Simulation summary

At the r²SCAN level, AlB2-type LuB2 shows a quadrupole coupling size (B) of 0.346 MHz and a highest NQR line (B) of 0.173 MHz.
According to r²SCAN, Au8In2Al (C2/m) has a quadrupole coupling size (Al) of 2.77 MHz and a highest NQR line (Al) of 0.738 MHz.